Calculated properties

DFT (PBEsol) run on Au2AgIn [P-6m2] (remark: doubtful) finished: mean nearest-neighbor separation = 2.740 Å, cell length a = 4.241 Å, unit-cell parameter c = 5.411 Å
DFT (PBEsol) run on ordered Sc0.8Al0.2N [R-3m], +2.4% (0001) biaxial strain, out-of-plane dimension fixed finished: mean nearest-neighbor separation = 2.221 Å, shortest bond length from Sc to its first coordination sphere = 2.245 Å, largest Sc–ligand distance in the first coordination shell = 2.251 Å